Calculated properties

Calculations on MgAlB [F-43m] with r²SCAN yield a mass density of 2.50 g/cm3, a decomposition energy (negative if stable) of 124 meV atom⁻¹, a cohesive energy of the solid of 3.81 eV/atom and a density of states at the Fermi level of 0.03 per eV per atom. When Na2TiO3 (phase not stated) is measured, the density is 3.19 g/cm³. With r²SCAN, we obtain for Na2TiO3 [P21/c] a mass density of 2.96 g/cm3, a decomposition energy (negative if stable) of 11 meV atom⁻¹ and a cohesive energy of the solid of 5.21 eV/atom. With r²SCAN, we obtain for K2Pb2S3 [C2/c] a mass density of 4.15 g/cm3, a decomposition energy (negative if stable) of -23 meV atom⁻¹ and a cohesive energy of the solid of 3.29 eV/atom. Measurements on BiI3 (R-3) find a density of 5.778 g/cm³ (hexagonal, 288 K) and a cohesive energy of 1.62 eV per atom (heats of formation). With r2SCAN+rVV10, we obtain for rhombohedral BiI3 a mass density of 5.70 g/cm3, a decomposition energy (negative if stable) of -146 meV atom⁻¹ and a cohesive energy of the solid of 2.24 eV/atom. Calculations on LuIrSn [P-62m] with r2SCAN+rVV10 yield a mass density of 13.47 g/cm3, a decomposition energy (negative if stable) of -89 meV atom⁻¹, a cohesive energy of the solid of 6.12 eV/atom and a density of states at the Fermi level of 0.58 per eV per atom. With r2SCAN+rVV10, we obtain for K2SiH2F4 [Imm2] a mass density of 2.50 g/cm3, a decomposition energy (negative if stable) of 4 meV atom⁻¹ and a cohesive energy of the solid of 4.05 eV/atom. In the lab, NbSe2 (hexagonal, P63/mmc) shows a density of 6.3 g/cm³ (298 K). With r²SCAN, we obtain for NbSe2 [P63/mmc] a mass density of 5.99 g/cm3, a decomposition energy (negative if stable) of 24 meV atom⁻¹, a cohesive energy of the solid of 4.81 eV/atom and a density of states at the Fermi level of 0.58 per eV per atom. With r2SCAN+rVV10, we obtain for Ge2(OH)Br [Cm] a mass density of 3.82 g/cm3, a decomposition energy (negative if stable) of 159 meV atom⁻¹ and a cohesive energy of the solid of 3.58 eV/atom. With PBEsol, we obtain for AcNiSi3 [I-4m2] a mass density of 6.98 g/cm3 and a density of states at the Fermi level of 0.28 per eV per atom. Calculations on WBeB [P-6m2] with r²SCAN yield a mass density of 12.21 g/cm3, a decomposition energy (negative if stable) of 57 meV atom⁻¹, a cohesive energy of the solid of 6.27 eV/atom and a density of states at the Fermi level of 0.25 per eV per atom. Experimentally, SiCl4 (phase not stated) has a density of 1.9 g/cm³ (176 K). Calculations on SiCl4 [I41/amd] with r2SCAN+rVV10 yield a mass density of 1.94 g/cm3, a decomposition energy (negative if stable) of 15 meV atom⁻¹ and a cohesive energy of the solid of 3.50 eV/atom. Calculations on LiMg2Pt2Ge2 [P-4m2] with PBEsol yield a mass density of 8.60 g/cm3 and a density of states at the Fermi level of 0.39 per eV per atom. With r²SCAN, we obtain for VP3 [Pnma] (without spin polarization) a mass density of 3.84 g/cm3, a cohesive energy of the solid of 4.08 eV/atom and a density of states at the Fermi level of 0.578 per eV per atom. Calculations on GaAlV2O8 [Cm] with r²SCAN yield a mass density of 4.12 g/cm3, a decomposition energy (negative if stable) of 22 meV atom⁻¹ and a cohesive energy of the solid of 5.78 eV/atom. Calculations on Li2MgCd3 [Cmmm] with r²SCAN yield a mass density of 5.48 g/cm3, a cohesive energy of the solid of 1.55 eV/atom and a density of states at the Fermi level of 0.292 per eV per atom. Calculations on Ta2NbN3S3 [Pmmn] with r²SCAN yield a mass density of 6.08 g/cm3 and a cohesive energy of the solid of 6.19 eV/atom.